{"formula": "Li5Br4F", "sg": "R-3m", "xc": "DFT-HSE06", "calculated minimum vertical band gap [eV]": 5.675}
{"formula": "CuIn2", "sg": "Fm-3m, No. 225", "xc": "HISS", "lowest optical phonon frequency at Γ (imaginary shown as negative) [cm-1]": 118.7}
{"formula": "W2Ti2Te5Se3", "sg": "Pm, No. 6", "xc": "r²SCAN+rVV10", "formation energy from the elements [eV per atom]": -0.57}
{"formula": "CaPdTe", "sg": "F-43m", "xc": "LAK", "formation energy from the elements [eV per atom]": -1.11}